DFT results

1. FrYS2 (space group P63/mmc): HSE06 calculated lowest direct bandgap 3.466 eV